- the reaction SiHN(CH3)2* → SiN(CH3)2* + H* on Ni/Si-terminated NiSi(111): RPBE//rev-vdW-DF2 (remark: not checked against measurements) reaction energy (each species adsorbed separately) -0.44 eV
- dinickel silicide (Ni2Si) (space group #62), (011)-oriented surface, outer planes as cut: Ni2/Ni2/Ni2/Ni2 at depths of 0.0/0.9/1.2/2.0 Å, axes: 5.0 × 3.7 × 7.0 Å: RPBE//rev-vdW-DF2 (remark: not checked against measurements) work function 4.1 eV [experimental value: Ni2Si (Pnma): work function 4.94 eV]
- O-deficient site (V_O) with added H close to the a-HfO2/a-InGaZn4O7 interface, 0.6 Å into the amorphous InGaZn4O7 from interface 1: HSE (remark: one site in one model; the passivant doesn't stay bonded at the defect; its depth differs with its charge; this method missed its lab check) isotropic Ga-69 hyperfine coupling of the atom with the most spin (charge state +2) 2338.4 MHz
- non-crystalline In–Ga–Zn oxide with [In]:[Ga]:[Zn] = 2:1:2, O atom (bonded to 1 Ga and 3 Zn at 1.91 to 2.16 Å), defect-free, quenched sample 2: r²SCAN (remark: such values missed their lab check; a learned potential made the glass) quadrupole coupling C_Q of ¹⁷O -1.97 MHz, field-gradient asymmetry η 0.85
- hydroxylated wurtzite ZnO(0001) (5.6 bridging OH/nm²), surface Zn atom (bonded to 4 O; 1.2 Å below the adsorbate-free surface's top heavy atom; one of 3 alike) beside reacted AlMe2Cl (split into C2H6Al (on O) and Cl (on Zn)), coverage 0.92 per nm²: HSE06 ΔSCF on r2SCAN+rVV10 geometries (remark: its lab check passed, but had no case like this; the slab has an unscreened polarization field; the slab's own field lowers the top's lines by roughly 0.2 eV against the substrate's; other products may be lower) core-level Zn 2p3/2 binding-energy shift (relative to the substrate's own line) 0.54 eV
- CH3C(CH2)(CH3)NH2 on Ni(111): rev-vdW-DF2 (remark: this method missed its lab check) formation energy (against CH4(g), NH3(g) and H2(g)) 2.06 eV
- non-crystalline In–Ga–Zn oxide with [In]:[Ga]:[Zn] = 1:2:1, O atom (bonded to 1 In, 2 Ga and 1 Zn at 1.85 to 2.49 Å), defect-free, quenched sample 3: HSE06 on r2SCAN geometries (remark: such values missed their lab check; a learned potential made the glass) quadrupole coupling C_Q of ¹⁷O 2.31 MHz
- outward diffusion of N at the Cu(111) surface, 2.0 N atoms/nm², from its most stable site up to 2.15 Å deep to that on the surface: r2SCAN+rVV10 + harmonic transition-state theory on rescaled rev-vdW-DF2 geometries and vibrations log10 of the rate constant in s⁻¹ (200 °C) 8.5, log10 of the rate constant in s⁻¹ (300 °C) 9.2, log10 of the rate constant in s⁻¹ (400 °C) 9.8
- borosilicate glass with an atomic ratio B:Si = 4:15 (modeled as Si30B8O72), reaction Si-O + H2O → Si-OH + H-O of one molecule with one Si-O bond, at one 1.63 Å bond picked for a low transition state and for a low product, with the attacked Si bonded to 4 O, and the leaving O to 1 B and 1 Si at an angle of 137° to the bond, at the transition state: r2SCAN+rVV10 (remark: the glass is a bond-switching model) imaginary wavenumber with the rest of the glass held still 542 cm-1, distance from the attacked Si to the leaving O 1.99 Å, distance from the attacked Si to the molecule's O 1.78 Å, distance from the molecule's O to the transferred H 1.09 Å, distance from the leaving O to the transferred H 1.38 Å
- the reaction SiHCl3* → SiHCl2* + Cl* on Mo/Si-terminated tetragonal MoSi2(110): optB88-vdW//rev-vdW-DF2 (remark: the same calculation in rev-vdW-DF2 missed its lab check) activation barrier from the adsorbed reactant 0.18 eV, energy of the transition state relative to the gas-phase reactant -1.60 eV
- SiH3Cl on Si(100)-(2×1) with each dimer atom capped by a single H, coverage 0.85 per nm², intact: HSE06-D3//r2SCAN+rVV10 (remark: not checked against measurements) adsorption energy (negative if bound) -0.39 eV
- non-crystalline In–Ga–Zn oxide with [In]:[Ga]:[Zn] = 2:1:3, O atom (bonded to 1 In, 1 Ga and 2 Zn; to 2 In and 2 Zn without the defect; 2.94 Å from the defect) at interstitial H (charge +1; as a hydroxyl; nearest metals Zn at 2.3 Å, Zn at 2.3 Å, Zn at 2.7 Å, Zn at 2.7 Å and Ga at 2.8 Å): r²SCAN (remark: not checked against measurements; a learned potential made the glass; without the cell's charged background, about 0.2 eV higher per unit of positive charge; with the core hole its sign may differ) initial-state O 1s binding-energy shift (relative to its element's mean in the defect-free film) -0.38 eV, initial-state O 1s binding-energy shift (relative to the same atom without the defect) 0.30 eV